Simulation summary

With r²SCAN, we obtain for the titanium–oxygen pair, where titanium replaces aluminum and oxygen is displaced from the center of a vacant nickel site, in AlNi (space group Pm-3m) (CsCl type structure, 108-site supercell, 3.24 Å apart, on lattice sites 2.48 Å apart, sharing no host neighbours, O beside 4 Al and 1 Ni) a minimum O-Al distance of 1.97 Å and an O off-site displacement of 1.16 Å.
With r²SCAN, we obtain for interstitial O in PtAl2 (space group Fm-3m) (another low site, O next to 3 Al, host Pt displaced off the lattice sites, 1.15 Å from the nearest ideal Pt site) a minimum O-Al distance of 1.84 Å.